DFT results

Crystal & System & Method & Remark & Result \\
\hline
(0001)-oriented wurtzite Al$_{0.67}$Sc$_{0.33}$N sandwiched between bottom Mo(110) and top W(110) in short circuit & 8 cation planes thick, ordered alloy with zigzag chains of the rarer cation, bcc Mo and bcc W strained to fit the film, abrupt single-domain model, polarized away from the top interface & HSE06 band edges on the r2SCAN+rVV10 line-up & this method missed its lab check & electron barrier (interface that the polarization points away from) 1.30 eV; electron barrier (interface that the polarization points toward) 1.76 eV; hole barrier (interface that the polarization points away from) 2.95 eV; hole barrier (interface that the polarization points toward) 2.49 eV \\
a shorted capacitor of polar (Pca21) Hf0.5Zr0.5O2 (001) between N-ended TiN(111) electrodes & 8 cation planes thick, ordered alloy, rock-salt TiN strained to fit the film, abrupt single-domain model, polarization counted from cubic fluorite, with 1/2 O added for each outermost cation at its top interface, polarized away from the top interface & LDA on r2SCAN+rVV10 geometries & the same calculation in HSE06 missed its lab check; an electrode reconstructed & electron barrier (interface that the polarization points away from) 2.79 eV; electron barrier (interface that the polarization points toward) 3.95 eV; hole barrier (interface that the polarization points away from) 1.24 eV; hole barrier (interface that the polarization points toward) 0.08 eV \\
Ru(0001)/w-AlN(0001)/Ru(0001) junction in short circuit & 8 cation planes thick, hcp Ru strained to fit the film, abrupt single-domain model, with 1/3 N removed for each outermost cation at its top interface, polarized toward the top interface & LDA on r2SCAN+rVV10 geometries & the same calculation in HSE06 missed its lab check; a band edge may be pinned at the Fermi level & electron barrier (interface that the polarization points away from) 2.53 eV; electron barrier (interface that the polarization points toward) 0.23 eV; hole barrier (interface that the polarization points away from) 1.71 eV; hole barrier (interface that the polarization points toward) 4.01 eV \\
a shorted capacitor of polar (Pca21) Hf0.5Zr0.5O2 (111) between Ru(0001) electrodes & 6 cation planes thick, ordered alloy, hcp Ru strained to fit the film, abrupt single-domain model, polarization counted from cubic fluorite, with Mo in place of all the outermost cations and 1 O added for each outermost cation at its top interface, polarized toward the top interface & PBEsol with a finer k-mesh on r2SCAN+rVV10 geometries & the same calculation in HSE06 missed its lab check; rough, as the potential in the film isn't linear; the film became distorted at an interface & electron barrier (interface that the polarization points away from) 1.72 eV; electron barrier (interface that the polarization points toward) 2.00 eV; hole barrier (interface that the polarization points away from) 2.39 eV; hole barrier (interface that the polarization points toward) 2.11 eV \\
wurtzite Al$_{0.67}$Sc$_{0.33}$N(0001) film sandwiched between two Mo(110) electrodes under short-circuit boundary conditions & 8 cation planes thick, ordered alloy with zigzag chains of the rarer cation, bcc Mo strained to fit the film, single domain, with Ti in place of the metal of the electrode's first plane at its top interface, polarized toward the top interface & LDA on r2SCAN+rVV10 geometries & the same calculation in HSE06 missed its lab check; an interface reacted & electron barrier (interface that the polarization points away from) 0.79 eV; electron barrier (interface that the polarization points toward) 0.60 eV; hole barrier (interface that the polarization points away from) 1.97 eV; hole barrier (interface that the polarization points toward) 2.16 eV \\
a shorted capacitor of polar (Pca21) ZrO2 (111) between Pd(111) electrodes & 6 cation planes thick, fcc Pd strained to fit the film, abrupt single-domain model, polarization counted from cubic fluorite & RPBE on r2SCAN+rVV10 geometries & the same calculation in HSE06 missed its lab check & electron barrier (interface that the polarization points away from) 1.93 eV; electron barrier (interface that the polarization points toward) 1.78 eV; hole barrier (interface that the polarization points away from) 1.99 eV; hole barrier (interface that the polarization points toward) 2.14 eV \\
Al(001)/BaTiO$_{3}$(001)/SrRuO$_{3}$(001) capacitor, listed top to bottom, with SrO-ended SrRuO$_{3}$ and tetragonal P4mm BaTiO$_{3}$, in short circuit & 17 cation planes with TiO$_{2}$ terminal layers, cubic perovskite SrRuO$_{3}$ plus fcc Al taking the film's in-plane lattice constant, abrupt single-domain, negative polarization bound charge at the top interface & HSE06 band edges on the r2SCAN+rVV10 line-up & this method missed its lab check; an electrode reconstructed; sensitive to spin; carriers spilled into the film in r2SCAN+rVV10, so barriers and fields reflect a pinned band edge, not the interface & electron barrier (interface that the polarization points away from) 0.10 eV; electron barrier (interface that the polarization points toward) 0.50 eV; hole barrier (interface that the polarization points away from) 3.24 eV; hole barrier (interface that the polarization points toward) 2.84 eV \\
wurtzite Ga$_{0.67}$Sc$_{0.33}$N(0001) film sandwiched between two Au(111) electrodes under short-circuit boundary conditions & single-domain ordered-alloy slab with 8 cation planes, minority cations forming zigzag chains, fcc gold strained to fit the slab, atomically abrupt interfaces & LDA on r2SCAN+rVV10 geometries & the same calculation in HSE06 missed its lab check & electron barrier (interface that the polarization points away from) 2.07 eV; electron barrier (interface that the polarization points toward) 1.57 eV; hole barrier (interface that the polarization points away from) 0.99 eV; hole barrier (interface that the polarization points toward) 1.49 eV \\
shorted BaTiO$_{3}$-based FeCAP (P4mm phase, (001) orientation) with Al(001) electrodes & 16 cation planes thick, ending in TiO2 below and BaO above, fcc Al strained to fit the film, started as one domain, polarized away from the top interface & HSE06 band edges on the r2SCAN+rVV10 line-up & this method missed its lab check; an electrode reconstructed; carriers spilled into the film in r2SCAN+rVV10, so barriers and fields reflect a pinned band edge, not the interface & electron barrier (interface that the polarization points away from) -0.02 eV; electron barrier (interface that the polarization points toward) 0.27 eV; hole barrier (interface that the polarization points away from) 3.34 eV; hole barrier (interface that the polarization points toward) 3.05 eV \\
polar orthorhombic Hf$_{0.5}$Zr$_{0.5}$O$_{2}$(111) thin film (space group Pca2_1) with iridium (111) top and bottom electrodes shorted together & 6 cation planes thick, ordered alloy, fcc Ir strained to fit the film, abrupt single-domain model, polarization counted from cubic fluorite, with 1/2 O removed and 1/2 F added for each outermost cation at its top interface, polarized toward the top interface & LDA on r2SCAN+rVV10 geometries & the same calculation in HSE06 missed its lab check & electron barrier (interface that the polarization points away from) 1.73 eV; electron barrier (interface that the polarization points toward) 1.70 eV; hole barrier (interface that the polarization points away from) 2.21 eV; hole barrier (interface that the polarization points toward) 2.24 eV \\
shorted metal-ferroelectric-metal structure of Pca2_1 Hf$_{0.5}$Zr$_{0.5}$O$_{2}$(001) with O-terminated IrO$_{2}$(100) as top and bottom electrodes & 8 cation planes thick, ordered alloy, rutile IrO2 strained to fit the film, abrupt single-domain model, polarization counted from cubic fluorite, with 1/2 O removed for each outermost cation at its top interface, polarized toward the top interface & PBEsol on r2SCAN+rVV10 geometries & the same calculation in HSE06 missed its lab check; an electrode reconstructed; the film became distorted at an interface & electron barrier (interface that the polarization points away from) 3.14 eV; electron barrier (interface that the polarization points toward) 1.42 eV; hole barrier (interface that the polarization points away from) 0.90 eV; hole barrier (interface that the polarization points toward) 2.62 eV \\
shorted KNbO$_{3}$-based FeCAP (P4mm phase, (001) orientation) with Au(001) electrodes & NbO$_{2}$-terminated bottom, KO-terminated top, 16 cation monolayers, fcc Au electrodes strained to match the film, abrupt single-domain supercell, polarization pointing toward the top electrode & LDA on r2SCAN+rVV10 geometries & the same calculation in HSE06 missed its lab check; sensitive to the k-mesh; a band edge is near the Fermi level in r2SCAN+rVV10, so carriers may spill into the film & electron barrier (interface that the polarization points away from) 0.00 eV; electron barrier (interface that the polarization points toward) 1.04 eV; hole barrier (interface that the polarization points away from) 1.53 eV; hole barrier (interface that the polarization points toward) 0.49 eV \\
wurtzite Zn$_{0.67}$Mg$_{0.33}$O(0001) film sandwiched between two Rh(111) electrodes under short-circuit boundary conditions & single-domain ordered-alloy slab with 8 cation planes, minority cations forming zigzag chains, fcc rhodium strained to fit the slab, atomically abrupt interfaces & PBEsol with a finer k-mesh on r2SCAN+rVV10 geometries & the same calculation in HSE06 missed its lab check; a band edge is near the Fermi level in r2SCAN+rVV10, so carriers may spill into the film & electron barrier (interface that the polarization points away from) -0.04 eV; electron barrier (interface that the polarization points toward) 0.52 eV; hole barrier (interface that the polarization points away from) 1.65 eV; hole barrier (interface that the polarization points toward) 1.10 eV \\
Al(001)/PbTiO$_{3}$(001)/SrRuO$_{3}$(001) capacitor, listed top to bottom, with SrO-ended SrRuO$_{3}$ and tetragonal P4mm PbTiO$_{3}$, in short circuit & 17 cation layers ending in TiO$_{2}$, cubic perovskite SrRuO$_{3}$ and fcc Al coherently strained to the film, ideal abrupt interfaces, single-domain, P ↓ spontaneously reversed from P ↑ & PBEsol on r2SCAN+rVV10 geometries & the same calculation in HSE06 missed its lab check; an electrode reconstructed; carriers spilled into the film in r2SCAN+rVV10, so barriers and fields reflect a pinned band edge, not the interface & electron barrier (interface that the polarization points away from) -0.16 eV; electron barrier (interface that the polarization points toward) -0.16 eV; hole barrier (interface that the polarization points away from) 1.80 eV; hole barrier (interface that the polarization points toward) 1.81 eV \\
a shorted capacitor of polar (Pca21) Hf0.5Zr0.5O2 (001) between Mo(110) electrodes & 8 cation planes thick, ordered alloy, bcc Mo strained to fit the film, single domain, polarization counted from cubic fluorite, with Si in place of all the outermost cations at its top interface, polarized toward the top interface & LDA on r2SCAN+rVV10 geometries & the same calculation in HSE06 missed its lab check; an interface reacted & electron barrier (interface that the polarization points toward) 0.68 eV \\
ferroelectric o-phase (Pca21) Hf$_{0.5}$Zr$_{0.5}$O$_{2}$ (001) layer between two grounded W (110) contacts & film 8 cation planes thick, ordered alloying, bcc W at the film's in-plane lattice constant, sharp monodomain, cubic fluorite reference for P, Ru monolayer substituting the top electrode's film-side first plane, polarization pointing from the bottom interface toward the top & PBEsol on r2SCAN+rVV10 geometries & the same calculation in HSE06 missed its lab check; an electrode reconstructed & electron barrier (interface that the polarization points away from) 1.36 eV; electron barrier (interface that the polarization points toward) 2.18 eV; hole barrier (interface that the polarization points away from) 2.71 eV; hole barrier (interface that the polarization points toward) 1.88 eV \\